Calculated properties

PW91 predicts that InAlO3 (R3c) has a formation energy per atom of -2.26 eV atom⁻¹.

PET-MAD-S 1.6+D3(BJ) (machine-learned potential) gives the (11-20) surface of ZnSiN2 (P3m1) (6.1 Å film) a γ_surf of 1.50 J m-2.